DFT results

Task: estimate the DFT (r2SCAN) result for Ir$_6$Rh$_6$TiAl$_3$ (Fmm2).
Answer: mean nearest-neighbour (NN) distance of titanium for a coordination number of 12 2.708 Å

Task: estimate the DFT (r2SCAN) result for Ta$_4$TiPt$_3$ (Cmmm).
Answer: mean nearest-neighbour (NN) distance of titanium for a coordination number of 12 2.883 Å

Task: estimate the DFT-PBEsol result for TiCrCo$_{10}$ (P1) (remark: doubtful).
Answer: mean nearest-neighbour (NN) distance of titanium for a coordination number of 12 2.494 Å

Q: What does DFT (r2SCAN) give for TaTi$_4$Pt$_3$ (Cmmm)?
A: The mean nearest-neighbour (NN) distance of titanium for a coordination number of 12 is 2.831 Å.

Q: What does DFT-PBEsol give for TiPtAg (P2/m)?
A: The mean nearest-neighbour (NN) distance of titanium for a coordination number of 12 is 2.833 Å.

Q: What does DFT (r2SCAN) give for Ti$_2$Ta$_3$Si$_4$ (P2$_1$/c)?
A: The mean nearest-neighbour (NN) distance of titanium for a coordination number of 12 is 2.952 Å.